Simulation summary

With r2SCAN-D4/SMD//B3LYP-D4, we obtain for HF attack on the Si-Si bond of SiH2(NH2)-SiH3 in water (cluster model of silicon-rich silicon nitride) (explicit solvation by 3 further H2O, 1 mol dm⁻³ etchant, by an associative mechanism) (remark: this method missed its lab check; the change with temperature is unreliable; probably overstates the barrier, as another protonated group would leave first) a log10 of the Eyring rate per bond in s⁻¹ (80 °C, 1 mol/L of etchant) of 0.6.
Calculations on SiHCl2(ads) → SiHCl(ads) + Cl(ads) on C54-TiSi2(131) (Si/Ti termination, a < b < c) with harmonic transition-state theory on r2SCAN+rVV10//rev-vdW-DF2 (remark: the same calculation in rev-vdW-DF2 missed its lab check on barriers; no saddle, as the path falls straight to the products) yield a log10 of the forward rate constant in s⁻¹ (200 °C) of 13.0, a log10 of the forward rate constant in s⁻¹ (300 °C) of 13.1, a log10 of the forward rate constant in s⁻¹ (400 °C) of 13.1 and a log10 of the backward rate constant in s⁻¹ (300 °C, per site at unit coverages) of 3.3.
With PBEsol on HSE06 geometries, we obtain for the Au_Si-Bi_Si associate in elemental silicon (charge +1, spin 3/2, about C3v symmetry, nucleus: Si with 4 Si at 2.34 to 2.36 Å, 6.4 Å from the atom with the most spin, mean of 3 alike) (remark: the ground state is unsure; not a gapped ground state in this method; the isotropic part lacks core polarization) an isotropic ²⁹Si hyperfine coupling a of -1.23 MHz and an axial ²⁹Si hyperfine coupling b (A∥ = a + 2b) of -1.09 MHz.
Calculations on vanadium diffusion via vacancies in tungsten silicide (I4/mmm) (W-substitutional, in a pair with V_W, rich limits at Δμi = 0 or zero vacancy formation energy, whichever is reached first, without other compounds) with optB86b-vdW on r2SCAN geometries (remark: the same calculation in r2SCAN missed its lab check; may not be converged with the cell's size; an upper bound; diffusion in real samples may be far faster) yield an activation energy of diffusion with equilibrium vacancies (W-rich) of 9.44 eV and an activation energy of diffusion with equilibrium vacancies (Si-rich) of 8.52 eV.
With LAK, we obtain for La on Hf's site in a stack of amorphous HfO2 between TiN(001) electrodes (5.4 Å from the electrode's outer plane at interface 1, in the amorphous HfO2, at a site bonded to 6 O, 8.6×10¹³ per cm²) (remark: one site in one model; not checked against measurements) a formation energy at the electrode's Fermi level (against double hcp La and hcp Hf) of 0.91 eV.
Calculations on a shorted FeCAP made of (001)-oriented Pca21 HfO2 and Pd(111) electrodes (sharp-interface monodomain model, 8 cation planes, fcc Pd strained to the film's in-plane cell, cubic fluorite reference for P) with PBEsol on r2SCAN+rVV10 geometries (remark: the same calculation in HSE06 missed its lab check; the electrode is strained by up to 5.3%; an electrode reconstructed) yield an electron barrier (interface that the polarization points away from) of 2.36 eV, an electron barrier (interface that the polarization points toward) of 3.07 eV, a hole barrier (interface that the polarization points away from) of 2.05 eV and a hole barrier (interface that the polarization points toward) of 1.35 eV.
With r2SCAN, we obtain for Al migration by the vacancy mechanism in NbSi2 (P6222) (on Si's site, paired with a vacancy of Si) (remark: not checked against measurements; activation energies built on it missed their lab check) a migration barrier (along [001]) of 0.84 eV, a upper bound on the migration barrier (in all three dimensions) of 1.01 eV and a top of the highest hop in which the guest moves (above the lowest guest-vacancy pair) of 0.82 eV.
With r2SCAN, we obtain for the V_Ga-H_i associate in β-gallia (C2/m) (Ga site surrounded by 4 O atoms averaging 1.84 Å away, m_tot(q = -1) = 1 μB, m_tot(q = -2) = 0 μB, q = -2 not in its ground-state configuration) (remark: the host also self-traps holes; such barriers missed their lab check, and real ones can be far lower) a Marcus capture barrier (hole capture at charge -2) of 0.03 eV.
With PBE0-D3(BJ) on r2SCAN+rVV10 geometries, we obtain for one triplet O2 molecule in amorphous ZrSiO4 (remark: not checked against measurements; a learned potential made the glass; the search can miss sites where the gas takes an electron or reacts) a solution energy at the lowest site (from the free gas, negative if bound, median over 5 cells) of 0.18 eV.
Calculations on an O atom (bonded to 2 In and 2 Zn; 2.50 Å from the defect) at an O vacancy holding one H (charge +1; as H on metal; the missing O was bonded to 3 In and 1 Zn; nearest metals In at 1.8 Å, In at 2.0 Å, Zn at 2.2 Å, In at 2.4 Å and In at 3.4 Å) in indium zinc oxide (amorphous, 5 In per 1 Zn) with r2SCAN (remark: such values missed their lab check; a learned potential made the glass; includes a lasting rearrangement of the glass; the sign means little, as η is near 1) yield a quadrupole coupling C_Q of ¹⁷O of -2.99 MHz and a field-gradient asymmetry η of 0.93.
With PBEsol ΔSCF on r2SCAN geometries, we obtain for the Ca_Al-N_O associate in α-aluminium oxide (R-3c) (charge 0, atom: Al with 5 O at 1.77 to 2.16 Å and 1 N at 1.90 Å, 1.9 Å from the defect) (remark: such values missed their lab check, which had only other elements) a core-level Al 2p binding-energy shift (relative to the perfect crystal) of -0.20 eV.
With r2SCAN+rVV10, we obtain for a polar orthorhombic Hf0.5Zr0.5O2(111) thin film (space group Pca2_1) with rhodium (111) top and bottom electrodes shorted together (6 cation planes thick, ordered alloy, fcc Rh strained to fit the film, abrupt single-domain model, polarization counted from cubic fluorite, with 1/2 H added for each outermost cation at its top interface, polarized away from the top interface, at the interface that the polarization points away from) (remark: not checked against measurements) an areal density of contacts from the film's H to the electrode's Rh of 11.0 per nm², a shortest length of contacts from the film's H to the electrode's Rh of 1.64 Å, a mean length of contacts from the film's H to the electrode's Rh of 1.79 Å, an areal density of contacts from the film's O to the electrode's Rh of 6.6 per nm², a shortest length of contacts from the film's O to the electrode's Rh of 1.99 Å and a mean length of contacts from the film's O to the electrode's Rh of 2.09 Å.
Calculations on the band of the O-H stretch of hydrogen-bonded OH bonded to Si (one mode per cell) at the reacting site after the step O-H* + Ir(EtCp)(cod) → O-Ir(cod)* + EtCpH (cod = 1,5-cyclooctadiene) on α-cristobalite SiO2(101) with 4.9 single silanols per nm² (1.6 nm² cell) with r2SCAN+rVV10 (remark: not checked against measurements; the product may have lower forms) yield an infrared intensity (per cell, field normal to the surface) of 27 km/mol.
Calculations on HBr/GeO2(110) (rutile, 0.9 molecules nm⁻² adsorbed on the clean surface) (A = 1.07 nm² per surface cell) with r2SCAN+rVV10 (remark: from a provisional projection; sensitive to the slab's thickness) yield a mean Br-Ge ICOHP (added Br bonded to 1 Ge) of -5.09 eV and a mean Br-Ge bond order ICOBI (added Br bonded to 1 Ge) of 0.72.
With HSE06, we obtain for a regular Ge-Ge bond with added NH near the interface of nitrided GeO2 on Ge(001) (d_int = 1.1 Å (in Ge, from interface #2)) (remark: one site in one model; the defect moves or rebonds away from this site) a net spin moment (charge state 0) of 0.00 μB.
With HSE06, we obtain for La–Y co-doped polar o-phase Hf0.5Zr0.5O2 (Pca2_1) with La on 6.25% and Y on 6.25% of cation sites, compensated by vacancies on 3.12% of O sites (at zero stress, single quasirandom Hf14Zr14La2Y2O62 supercell without domain walls, tensor axes: 1 long axis, 3 along P (P = 0 in fluorite)) (remark: not checked against measurements) an elastic constant C11 of 306 GPa, an elastic constant C22 of 372 GPa, an elastic constant C33 of 378 GPa, an elastic constant C23 of 130 GPa, an elastic constant C13 of 103 GPa and an elastic constant C12 of 125 GPa.